First-principles data

[rev-vdW-DF2] CH₃CH₂CH₂C adsorbed on Al/Cu-terminated η2-CuAl(001) (axes b < c < a): shortest C–Al bond length between adsorbate and surface = 1.95 Å, shortest C–Cu bond length between adsorbate and surface = 2.20 Å, longest C–C bond in the adsorbed species = 1.54 Å
[HISS] near-interface V_S, amorphous HfO₂ on 1L MoS₂, 1.5 Å into the monolayer MoS2 from interface 2, total charge 0, reaction: the S vacancy + H2 → 2 H on its cations (remark: one path at one site in one model; not checked against measurements): IS energy referenced to the separated reactants, neutral site and gas-phase H₂ = 0.11 eV, energy of the final state with respect to the neutral site plus free H₂ = -0.36 eV
[r²SCAN with a full core hole] amorphous indium gallium zinc oxide with an atomic ratio of In:Ga:Zn = 2:3:1, O atom (neighbours Ga at 1.88 Å (which has 5 O), Ga at 1.89 Å (5 O), In at 2.21 Å (6 O)), defect-free, quenched sample 6, 1 eV broadening, energy scale calibrated to ZnO's measured peak (remark: such values missed their lab check; a learned potential made the glass): O K-edge onset energy (σ = 0.25 Mb) = 532.22 eV, centroid energy of the O K-edge absorption spectrum between 528 and 548 eV = 538.67 eV, energy of the 1st of 2 peaks in the oxygen K-edge X-ray absorption spectrum = 534.0 eV, O K-edge NEXAFS peak energy (2nd peak out of 2) = 540.5 eV
[HSE06 on r²SCAN+rVV10 geometries] O-deficient, Tb-doped monoclinic ZrO₂ (P21/c), 6.25% of cation sites holding Tb and 1.56% of O sites empty for charge neutrality, stress-free, one quasi-random Zr30Tb2O63 cell (remark: not checked against measurements; 4f levels left out): calculated band gap (counting any defect levels) = 5.16 eV
[PBEsol ΔSCF on r²SCAN+rVV10 geometries] amorphous HfO₂ with 6.7 OH groups/nm², surface Hf atom (bonded to 6 O, and to Br of the adsorbate; 3.1 Å below the adsorbate-free surface's top heavy atom) beside intact adsorbed SiBr4, coverage 0.84 per nm² (remark: its lab check passed, but had no case like this; one small patch, and a learned potential made the glass; at best metastable, as a reacted form is lower; less sure for a transition metal in a compound): Hf 4f7/2 binding energy shift relative to the substrate peak = 0.45 eV
[transition-state theory on r²SCAN+rVV10] amorphous InGaZnO4, reaction Ga-O + CH3OH → Ga-OCH3 + H-O of one molecule with one Ga-O bond, at one 1.84 Å bond picked for a low transition state, with the attacked Ga bonded to 4 O, and the leaving O to 3 Ga at angles of 114° and 152° to the bond (remark: not checked against measurements; a learned potential made the glass; other bonds change too; may be several orders of magnitude too high; the search is unsure in glasses with a metal; includes the molecule's move from another atom, where it may react more easily; the attacked bond doesn't fully break; a higher saddle may lie on the way; no tunnelling or back reaction): lg k at 25 °C (rate constant k in s⁻¹, reactant molecule already beside the bond) = 6.2
[BEEF-vdW on rescaled rev-vdW-DF2 geometries] TiN(100) with one Ti at 0.2 Å depth replaced by In, In relaxes off the site (remark: the same calculation in rev-vdW-DF2 missed its lab check on pure metals; run without spin, though it may be magnetic): E_form(In_Ti) with respect to InH₃(g) − 3/2 H₂(g) and solid Ti = 1.00 eV, E_segr from a like site at 4.2 Å depth to this site (negative if exothermic) = -3.01 eV
[RPBE] 3-atom manganese cluster on the (110) surface of tantalum, lowest form found, unreacted with the surface (remark: the same calculation in r2SCAN+rVV10 missed its lab check): island binding energy per atom with respect to well-separated adatoms (> 0 if bound) = 0.08 eV, detachment energy of one atom to an isolated adatom = 0.19 eV, E_b/n relative to isolated gas-phase atoms (positive = bound) = 3.09 eV
[r2SCAN meta-GGA] amorphous indium gallium zinc oxide with an atomic ratio of In:Ga:Zn = 1:3:6, Zn atom (bonded to 4 O; 3.66 Å from the defect) at an O vacancy holding two H (charge 0; as two H on metals; the missing O was bonded to 2 Ga and 1 Zn; nearest metals Ga at 1.8 Å, Ga at 1.9 Å, Zn at 2.5 Å, Ga at 2.6 Å and Zn at 3.2 Å) (remark: not checked against measurements; a learned potential made the glass; with the core hole its sign may differ): initial-state ΔBE(Zn 1s) vs. the Zn mean in the defect-free film = -0.31 eV, initial-state ΔBE(Zn 1s) vs. the same atom without the defect = -0.01 eV
[r²SCAN on r²SCAN+rVV10 geometries] pristine Co(0001), Cl atom (bonded to W) of intact adsorbed WCl5, coverage 1.19 per nm²: Bader effective charge of chlorine in the ground state = -0.52 e
[r2SCAN meta-GGA] α-Al₂O₃, complex formed by a Zr dopant on an Al site and a Zr dopant on an Al site (Zr(Al)–Zr(Al)), in its lowest form at each charge (remark: not checked against measurements): relaxation volume at charge -1, Fermi level at the top of the valence band = 26.8 Å³, relaxation volume for q = -1, E_F at the CBM = 18.9 Å³
[r²SCAN+rVV10] initially bare Rh(100), after adsorbing 20.9 H per nm², reaction H(g) → H(surface), 1.15 nm² cell (remark: this method missed its lab check; its electronic state is in doubt; r2SCAN+rVV10's magnetism here may be an artefact): mean energy change of the reaction on going from zero to this coverage = -2.88 eV
[HSE06//r²SCAN+rVV10] α-MoO₃(010) (initially bare) at a coverage of 5.4 HCl/nm², 1.29 nm² cell (remark: a rebuilt layer, which a real surface needn't reach; the slab may be too thin): change in the vacuum level from the unmodified surface, with potentials aligned deep in the slab = -0.41 eV
[r²SCAN+rVV10] clean β-Ga₂O₃(010) surface, surface O atom (bonded to Ga, and to Si of the adsorbate; 0.5 Å above the adsorbate-free surface's top heavy atom) beside reacted Si2Cl6 (split into Cl4Si2 (on O) and 2 × Cl (on Ga)), coverage 0.73 per nm² (remark: the surface is metastable, as it has a lower form; other products may be lower): O-Ga bond distance = 1.85 Å, surface–adsorbate O–Si bond length = 1.64 Å
[rev-vdW-DF2] the reaction Ir(cyclo[CH2CH2CHCHCH2CHCHCH])(MeCp)* → Ir(MeCp)* + cyclo[CH2CH2CHCHCH2CHCHCH]* on Ir(100) (remark: this method puts whole depositions too far uphill; an adsorbate's ring lies on the surface, and has nearly left its metal; close to its periodic image, so may depend on the cell's size): energy of reaction with all species adsorbed separately = -0.85 eV
[binary-encounter-Bethe (BEB) theory on G0W0 levels//ωB97X-D3(BJ)] gaseous Zr(OEt)3, name: triethoxozirconium (remark: not checked against measurements): total electron-impact ionization cross section at 8 eV = 0.507 Å², total electron-impact ionization cross section at 10 eV = 0.952 Å², total electron-impact ionization cross section at 12 eV = 2.17 Å², total electron-impact ionization cross section at 15 eV = 4.91 Å², total electron-impact ionization cross section at 20 eV = 11.0 Å², total electron-impact ionization cross section at 30 eV = 19.7 Å²
[rev-vdW-DF2 on r²SCAN+rVV10 geometries] lone lead atom on a free-standing one-layer GaSe membrane with one missing Se atom in the top face (remark: not checked against measurements; from below, a trap on the path costs more to leave; assumes that the spin changes freely): E_a for penetration of the sheet from above, from the landing site = 1.99 eV, ΔE‡ for upward passage through the sheet, relative to the landing site on the lower face = 0.85 eV
[LAK on r²SCAN geometries] amorphous indium gallium zinc oxide with an atomic ratio of In:Ga:Zn = 1:4:1, O atom (bonded to 2 Ga and 2 Zn; 3.67 Å from the defect) at an O vacancy holding one H (charge +1; as H on metal; the missing O was bonded to 3 Ga and 1 Zn; nearest metals Ga at 1.8 Å, Ga at 2.0 Å, Ga at 2.4 Å, Zn at 2.6 Å and Ga at 3.6 Å) (remark: such values missed their lab check; a learned potential made the glass): C_Q (e²qQ/h) of ¹⁷O = -2.16 MHz
[LAK on r²SCAN geometries] Mo-doped rutile GeO₂ (P42/mnm) with 2.08% of the Ge sites substituted (7.5×10²⁰ cm⁻³), periodic array of neutral dopants, at the undoped r2SCAN lattice, no spin-orbit coupling (remark: not checked against measurements): VBM shift upon doping, with host-core alignment = -0.010 eV, unfolded weight at the valence band edge E_v = 100 %, Mo contribution to the valence band maximum = 0.1 %, minority-spin VBM minus majority-spin VBM = 0.005 eV, change in CBM energy due to doping, with the host atom cores as reference = 0.097 eV, retained spectral weight at the conduction band minimum (CBM) = 97 %
[HSE06 on r²SCAN geometries] amorphous indium gallium zinc oxide with an atomic ratio of In:Ga:Zn = 3:2:1, Ga atom (bonded to 4 O; 2.51 Å from the defect) at an O vacancy (charge +2; the missing O was bonded to 1 In, 1 Ga and 1 Zn; nearest metals In at 2.2 Å, Ga at 2.5 Å, Zn at 2.7 Å, Zn at 2.7 Å and In at 3.5 Å) (remark: such values missed their lab check; a learned potential made the glass): ⁷¹Ga QCC (C_Q) = 28.8 MHz
[r²SCAN ΔSCF on r²SCAN+rVV10 geometries] pristine Cu(100), Si atom (bonded to 3 C and Cl) of intact adsorbed SiMe3Cl, coverage 0.99 per nm² (remark: its lab check passed, but had no case like this; the hole is probably overscreened in this small cell): Si 2p3/2 binding energy (referenced to the Fermi level, calibrated to one measured line) = 101.63 eV
[r²SCAN+rVV10] InF₃(011̄2), ligand transfer F* + AlCl2(CH3) → Cl* + AlFCl(CH3), which hands Cl to a top In atom (originally bonded to 6 F), 1.17 nm² cell (remark: not checked against measurements; the path is probably at a poor site): net reaction energy including product desorption, relative to the separated reactants = -0.56 eV, E(adsorbed products) − E(separated reactants) = -2.06 eV, desorption energy of the gaseous reaction product = 1.51 eV
[rev-vdW-DF2 with HSE06 band edges] Aurivillius-phase SrBi₂Ta₂O₉ [Cmc2₁], Gd dopant on a Ta site (Gd(Ta)), with the pure elements as reservoirs (remark: not converged with the cell's size; the guest's 4f shell is frozen; not checked against measurements): midgap formation energy = 2.46 eV, favored charge state for the Fermi level at the gap center = -2 e
[r2SCAN meta-GGA] TiGe2 [Fddd], cleavage on the (001) plane, C54 structure, axes b < a < c, cut between atomic planes 2.19 Å apart, with Ti and Ge outermost on both sides: traction at a rigid opening displacement of 1.4 Å = 10.5 GPa, traction at a rigid opening displacement of 1.9 Å = 4.41 GPa, traction at a rigid opening displacement of 2.6 Å = 2.01 GPa, traction at a rigid opening displacement of 3.6 Å = 0.46 GPa
[PBEsol ΔSCF on r²SCAN geometries] zinc-blende GaAs [F-43m], B on Ga's site next to Te on As's site, charge +1, atom: B with 3 As at 2.15 Å and 1 Te at 2.39 Å, part of the defect (remark: such values missed their lab check, which had only other elements; one k-point can split like atoms by about 0.3 eV): B 1s core-level binding energy shift relative to substitutional B on the Ga site in charge state 0 = 0.42 eV
[DFT (PBEsol)] Ge(100)-(2×1), with one H on each dimer atom, band of the C-H stretch of CH3 bonded to N (the lower in wavenumber of 2 such; one mode per cell) at the reacting site after the step Ge-H* + Hf(NEtMe)4 → Ge-NEtMe* + HfH(NEtMe)3, 1.3 nm² cell (remark: the product may have lower forms): vibrational frequency in the harmonic approximation = 2850 1/cm
[r2SCAN meta-GGA] In1 P1, complex formed by the In vacancy and a Si dopant on an In site (V(In)–Si(In)), charge -2, atom: Si with 4 P at 2.23 to 2.31 Å, part of the defect: ground-state partial charge on silicon from Bader analysis = 1.82 e
[harmonic transition-state theory on RPBE//rev-vdW-DF2] dissociation of adsorbed SiBr₂I into adsorbed SiBrI and Br on Mo/Si-terminated tetragonal MoSi₂(110): lg(k_fwd/s⁻¹) at 200 °C = 11.6, lg(k_fwd/s⁻¹) at 300 °C = 11.7, lg(k_fwd/s⁻¹) at 400 °C = 11.8, base-10 logarithm of the per-site reverse rate constant in s⁻¹ at 300 °C and unit coverages = 9.8
[r²SCAN+rVV10] bare Pt(111) surface, reaction Si2H6 → SiH3* + SiH3* (dissociative adsorption), 1.07 nm² cell (remark: this method missed its lab check on barriers; no saddle was found): reaction barrier referenced to the starting point of the path = 0.00 eV
[r2SCAN meta-GGA] S1 Zn1 [F4̄3m], Mg substituting for Zn at an intrinsic stacking fault (ISF) on (111), charge 0 (remark: not checked against measurements): E_seg at the site nearest the fault plane, negative for binding = -0.025 eV, change in fault energy per 1% of sites, estimated for a dilute random solid solution = -0.5 mJ/m²
[rev-vdW-DF2] SiH₃SiH₂/Mo₃Si(110) (Si-terminated, Si precoverage 14.8 nm⁻²), 1.35 nm² cell (remark: the layer has a lower arrangement that the search missed): shortest Si-Si bond length at the adsorbate/surface interface = 2.36 Å, internal Si-H bond length of the adsorbate = 1.50 Å, Si–Si bond distance in the adsorbate = 2.35 Å
[HSE06 + transition-state theory with r²SCAN prefactors] O vacancy capturing one H in amorphous Sn-Zn-O (Sn:Zn = 1:2), mean over sites (remark: a learned potential made the glass; not checked against measurements): log10 of the hop rate (s⁻¹) for the lowest-barrier H jump between metal atoms, charge state +1, 100 °C = -10.5, log10 of the hop rate (s⁻¹) for the lowest-barrier H jump between metal atoms, charge state +1, 250 °C = -3.6, log10 of the hop rate (s⁻¹) for the lowest-barrier H jump between metal atoms, charge state +1, 400 °C = 0.2